Computed values

| Compound | Space group | System | Theory | Remark | Result | measured |
|---|---|---|---|---|---|---|
| TaIrRhZn | #119 | - | AM05 | doubtful: it includes the strain energy of another functional's geometry | formation enthalpy -0.56 eV atom⁻¹ | - |
| AlInB4 | #51 | 2:2 superlattice | RPA@r2SCAN | doubtful: it includes the strain energy of another functional's geometry | formation enthalpy 0.31 eV atom⁻¹ | - |
| KAgBr2 | #123 | 1:1 superlattice | WC | - | formation enthalpy -1.00 eV atom⁻¹ | - |
| SrMg2Ge2 | I4/mmm | - | PET-OMat-S (machine-learned potential) | - | bulk modulus B_0 44 GPa | - |
| Zr2HfTiSi4 | #4 | 2:2 superlattice | PET-MAD-S 1.6 (machine-learned potential) | - | bulk modulus B_0 134 GPa | - |
| Ga2VPO8 | #81 | 1:1 superlattice | r2SCAN | - | median energy of optical transitions 8.669 eV | - |
| Cu6InSn | #187 | 1:1 superlattice | HSE06 | - | theoretical band gap 0.00 eV | - |
| Ti2CoSb | #11 | - | BEEF-vdW | - | theoretical band gap 0.00 eV | - |
| HgCdSe2 | #122 | - | HSE06 | - | theoretical band gap 0.65 eV | - |
| LaAuIn3 | #107 | - | PBEsol | - | formation enthalpy -0.52 eV atom⁻¹ | - |
| SiGeS4 | #164 | 2:2 superlattice | rVV10 | - | formation enthalpy -0.44 eV atom⁻¹ | - |
| wurtzite InP | P63mc | - | LDA | - | polycrystalline shear modulus in the Voigt-Reuss-Hill approximation 33.94 GPa; VRH Young's modulus 88.03 GPa; stiffness matrix element C11 121.2 GPa; stiffness matrix element C12 53.23 GPa; stiffness matrix element C13 40.04 GPa; stiffness matrix element C33 141.1 GPa | InP (F-43m): shear modulus = 33 GPa, Young's modulus = 86 GPa |